tetragonal Au4Ag (No. 139), neutral Ag interstitial, Ag-rich environment, 25 atoms per supercell; MACE-MPA-0 (machine-learned potential); formation energy 3.3 eV
monoclinic BaLaAuTe3 (No. 11), neutral Ba on the La site, 24-atom simulation cell, with respect to the elemental phases; PET-OMat-S (machine-learned potential); formation energy 0.9 eV